Calculated properties

We ran r²SCAN on Sr2AgSbO6 (P21/c) (evaluated at temperature T = 600 K) and found that its lattice contribution to the thermal conductivity parallel to a is 2.7 W m-1 K-1, its b-direction phonon thermal conductivity kph is 2.4 W m-1 K-1 and its lattice thermal conductivity along the c axis is 2.0 W m-1 K-1. When K2ReH9 (P-62m) (evaluated at temperature T = 300 K) is calculated with r²SCAN, the lattice contribution to the thermal conductivity parallel to a is 1.2 W m-1 K-1, the b-direction phonon thermal conductivity kph is 1.2 W m-1 K-1 and the lattice thermal conductivity along the c axis is 1.1 W m-1 K-1. We ran r²SCAN on YSc3O6 (P21/m) (evaluated at temperature T = 300 K) and found that its lattice thermal conductivity κL is 6.8 W m-1 K-1, its lattice thermal conductivity without isotope scattering is 6.9 W m-1 K-1, its lattice thermal conductivity at a grain size of 100 nm is 5.2 W m-1 K-1, its phonon thermal diffusivity is 2.5 mm²/s, its constant-volume heat capacity is 2.78 MJ/(m³ K) and its heat-capacity-weighted anharmonic linewidth-to-frequency ratio in percent is 1.8. We ran r²SCAN on minium (Pb3O4) (evaluated at temperature T = 300 K) and found that its lattice contribution to the thermal conductivity parallel to a is 1.4 W m-1 K-1, its b-direction phonon thermal conductivity kph is 1.4 W m-1 K-1 and its lattice thermal conductivity along the c axis is 2.1 W m-1 K-1.